DFT results

r2SCAN meta-GGA run on BaIr4Sn6 (I-42m), 193Ir Mössbauer spectrum finished: Ir IS vs. Ir metal = -0.81 mm/s
r2SCAN meta-GGA run on Ca2SnIrO6 (calcium tin iridium oxide) (P21/c, #14), Mössbauer signal from 193Ir nuclei finished: Ir IS vs. Ir metal = -1.30 mm/s
r2SCAN meta-GGA run on Hf-Zr-Mn-Ir compound HfZrMnIr (F-43m, #216), Mössbauer signal from 193Ir nuclei finished: Ir IS vs. Ir metal = 1.80 mm/s, quadrupolar splitting for Ir = 0.00 mm/s
r2SCAN meta-GGA run on La-Ir-Pt compound La2IrPt (P-3m1, #164), Mössbauer signal from 193Ir nuclei finished: Ir IS vs. Ir metal = 2.36 mm/s
r2SCAN meta-GGA run on SrIrSiN (P4/nmm), 193Ir Mössbauer spectrum finished: Ir IS vs. Ir metal = 0.35 mm/s
r2SCAN meta-GGA run on ScNi4Ir (F-43m), 193Ir Mössbauer spectrum finished: Ir IS vs. Ir metal = 0.35 mm/s, quadrupolar splitting for Ir = 0.00 mm/s
r2SCAN meta-GGA run on RuIrO4 (ruthenium iridium oxide) (Cmmm, #65), Mössbauer signal from 193Ir nuclei finished: Ir IS vs. Ir metal = -0.82 mm/s
r2SCAN meta-GGA run on Zr6IrPd5 (Immm), 193Ir Mössbauer spectrum finished: Ir IS vs. Ir metal = 2.67 mm/s
r2SCAN+rVV10 run on Ag3IrCl7 (silver iridium chloride) (Cm, #8), Mössbauer signal from 193Ir nuclei finished: Ir IS vs. Ir metal = -1.51 mm/s
r2SCAN meta-GGA run on HfZr2IrCu2Al3 (Amm2, #38), Mössbauer signal from 193Ir nuclei finished: Ir IS vs. Ir metal = 1.38 mm/s
r2SCAN meta-GGA run on Ba8IrPtAu2 (P2/m), 193Ir Mössbauer spectrum finished: Ir IS vs. Ir metal = 3.06 mm/s
r2SCAN meta-GGA run on Sc-Ir-Ga-Al compound ScIrGaAl4 (P4/mmm, #123), Mössbauer signal from 193Ir nuclei finished: Ir IS vs. Ir metal = 0.80 mm/s
r2SCAN meta-GGA run on CoNi3Ir2 (Fddd), 193Ir Mössbauer spectrum finished: Ir IS vs. Ir metal = 0.78 mm/s
r2SCAN meta-GGA run on CsIrP4O12 (P21, #4), Mössbauer signal from 193Ir nuclei finished: Ir IS vs. Ir metal = -2.73 mm/s
r2SCAN meta-GGA run on Ru3Ir (Pmmn), 193Ir Mössbauer spectrum finished: Ir IS vs. Ir metal = 1.09 mm/s
r2SCAN meta-GGA run on La-Ir-Pt-Zn compound La2IrPtZn4 (Amm2, #38), Mössbauer signal from 193Ir nuclei finished: Ir IS vs. Ir metal = 1.17 mm/s
r2SCAN meta-GGA run on Y2Ni2Ir2P3 (yttrium nickel iridium phosphide) (I-4m2, #119), Mössbauer signal from 193Ir nuclei finished: Ir IS vs. Ir metal = -0.51 mm/s
r2SCAN meta-GGA run on Nb2Mn3Ir (C2/m), 193Ir Mössbauer spectrum finished: Ir IS vs. Ir metal = 1.82 mm/s
r2SCAN meta-GGA run on Zn2NiIrO6 (zinc nickel iridium oxide) (P21/c, #14), Mössbauer signal from 193Ir nuclei finished: Ir IS vs. Ir metal = 0.52 mm/s
r2SCAN meta-GGA run on Ca-Ir-Sn compound CaIr3Sn2 (P6/mmm, #191), Mössbauer signal from 193Ir nuclei finished: Ir IS vs. Ir metal = -0.91 mm/s
r2SCAN meta-GGA run on La2IrPd3Ge4 (lanthanum iridium palladium germanide) (P-4m2, #115), Mössbauer signal from 193Ir nuclei finished: Ir IS vs. Ir metal = -0.14 mm/s
r2SCAN meta-GGA run on Y2IrInC (P4/mmm), 193Ir Mössbauer spectrum finished: Ir IS vs. Ir metal = 0.87 mm/s
r2SCAN meta-GGA run on Ir-Pt compound Ir2Pt (Immm, #71), Mössbauer signal from 193Ir nuclei finished: Ir IS vs. Ir metal = -0.26 mm/s
r2SCAN meta-GGA run on La-Ir-Ga compound La3Ir2Ga9 (Immm, #71), Mössbauer signal from 193Ir nuclei finished: Ir IS vs. Ir metal = -0.40 mm/s